Calculated properties

Calculations on bulk GaSb (F-43m) in which Ge substitutes for 6.25% of the Sb (N_Ge = 1.1×10²¹ cm⁻³) (non-SOC calculation, ordered array of charge-neutral dopants, undoped r2SCAN+rVV10 cell parameters) with TASK on r²SCAN geometries (remark: not checked against measurements) yield a free-hole-to-acceptor ratio p/NA of 1.